Q: What does PBEsol give for N1 Ni2 Zr6 (C2/m)?
A: The shear modulus is 54 GPa and the Young's modulus E is 142 GPa.

Task: estimate the PBEsol result for AcMgGa2 (Pnma).
Answer: shear modulus 37 GPa and Young's modulus E 93 GPa